Simulation summary

Within MS0, cubic Cr₃Co (Pm3̄n) is found to have a V/N of 11 Å³/atom.
Within SOGGA, monoclinic Na₄SiGeO₆ (Cm) (2/2 superlattice) is found to have an E_form of -2.1 eV/atom.
tetragonal MoNi₃Pd₄ (P4̄m2) was studied in AM05, where its near-Fermi-level density of states (DOS, window half-width ≈ 0.4 eV) equals 1.326 states/eV per atom.
tetragonal LaAuCuGaSn (P4/nmm) (1/1 superlattice) was studied in WC, where its near-Fermi-level density of states (DOS, window half-width ≈ 0.4 eV) equals 0.489 states/eV per atom.
Within GGA-PBEsol, orthorhombic Mg₂YSiGe (Cmme) (2/2 superlattice) is found to have an E_form of -0.4 eV/atom.
monoclinic AgCuAlGaSe₂Te₂ (P2) (2/2 superlattice) was studied in GGA-PBEsol, where its E_form equals -0.4 eV/atom.
orthorhombic YbPt₂As₂ (Fmmm) was studied in r²SCAN (remark: doubtful: the average over energy may be far from the value at the Fermi level itself, and can even change the other way), where its near-Fermi-level density of states (DOS, window half-width ≈ 0.4 eV) equals 2.001 states/eV per atom.
Ti3Pb (Pm-3n) was studied in rMS-RPBEl, where its electron spin polarization in an energy window around E_F equals 11.91 % and its highest spin magnetic moment among all atomic sites equals 0.452 μ_B.
orthorhombic TiWSi₂O₈ (Imm2) (1/1 superlattice) was studied in r²SCAN, where its ρ_calc equals 6.170 g/cm^3, its mean nearest-neighbor separation equals 1.792 Å, its lattice constant a equals 6.131 Å, its b-axis lattice constant equals 6.177 Å, its lattice constant c equals 5.911 Å and its average distance between W and its 6 nearest neighbours equals 1.985 Å.
ZrV2C (Cmcm) was studied in GGA-PBEsol, where its near-Fermi-level density of states (DOS, window half-width ≈ 0.4 eV) equals 0.821 states/eV per atom.
Within GGA-PBEsol, tetragonal Zr₃Ru₂Ir (P4/mmm) is found to have a bulk modulus K of 203 GPa.
Within HSE, rhombohedral Sc₃InS₆ (R3) is found to have a calculated E_g of 2.4 eV.
Within SOGGA, hcp Cu (P6₃/mmc) is found to have a near-Fermi-level density of states (DOS, window half-width ≈ 0.4 eV) of 0.317 states/eV per atom.
Within HSE, trigonal Ir₃PtNi₂ (P3m1) is found to have a calculated E_g of 0.0 eV.
Within HSE, tetragonal MgTaAu₂ (P4/mmm) is found to have a near-Fermi-level density of states (DOS, window half-width ≈ 0.4 eV) of 0.440 states/eV per atom.
Within GGA-PBEsol, TaZrInGa (P4mm) is found to have a near-Fermi-level density of states (DOS, window half-width ≈ 0.4 eV) of 0.497 states/eV per atom, a Voigt–Reuss–Hill shear modulus of 53.53 GPa, an E_VRH of 141.4 GPa, a C11 of 233.2 GPa, a C12 of 70.24 GPa and a C13 of 93.65 GPa.